Computed values

| formula | space group | system | functional | remark | result | lab value |
|---|---|---|---|---|---|---|
| rhombohedral Sc3GaO6 | No. 148 | (21-34) face | band alignment in G0W0 (on r²SCAN's bands) | - | G0W0 ionization potential of the most stable surface 7.61 eV; G0W0 electron affinity 0.47 eV | - |
| orthorhombic GaSb3O6 | No. 36 | (010) face | band alignment in G0W0 (on r²SCAN's bands) | the crystal distorts in a learned potential | G0W0 ionization potential of the most stable surface 7.28 eV; G0W0 electron affinity 2.76 eV | - |
| keatite (SiO2) | - | (101) face | band alignment in G0W0 (on r²SCAN's bands) | - | G0W0 ionization potential of the most stable surface 10.87 eV; electron affinity χ of the lowest-energy surface from G_0W_0 1.33 eV | SiO2 (amorphous): ionisation energy 9.4 eV, electron affinity 0.9 eV (300 K, approximate) |
| orthorhombic SrPbGeO4 | No. 19 | (011) face | band alignment in G0W0 (on r²SCAN's bands) | about 0.7 eV more on a face of like energy | G0W0 ionization potential of the most stable surface 7.17 eV; G0W0 electron affinity 1.68 eV | - |